monoclinic HfO2 (P21/c), La on Hf's site next to Sr on Hf's site; HSE06 (remark: the host may rearrange around La_Hf–Sr_Hf(0); the host may rearrange around La_Hf(+2); the host may rearrange around Sr_Hf(+2)); complex binding energy (Fermi level at the host's own trapped hole's level, energy released on pairing): -0.39 eV